Calculations on MnSnO3 (space group R3c) with WC yield a magnetic moment per atom of 0.00 μB per atom. With DFT (PBEsol), we obtain for PbCrO3 (space group Pm-3m) (on the lattice of PbVO3) a density of electronic states g(E) within roughly 0.2 eV on either side of the Fermi level of 0.614 states/eV per atom, a spin polarisation of the electronic states near the Fermi level of 99.97 % and a maximum local spin moment of 1.849 Bohr magnetons. Experiment gives unstrained PbCrO3 (cubic perovskite, Pm-3m) an ordered moment of 2.1 μB (for Cr). With PBE+D3(BJ), we obtain for 4H-SnS$_2$ a calculated density of 4.472 g/cm^3, a mean distance to the closest neighbouring atom of 2.583 angstrom, a lattice parameter a of 3.668 angstrom, a c-axis lattice parameter of 11.65 angstrom and a min. NN distance for Sn of 2.582 angstrom. As measured, SnS2 (P63mc) has a = 3.65, c = 11.8 Å (berndtite-4H). As measured, SnS2 (P-3m1) has a density of 4.5 g/cm³ (288 to 298 K). With MACE-MPA-0 (machine-learned potential), we obtain for IrPtCuAl$_3$ (space group P4mm) an atomic volume of 13.7 Å³ per atom.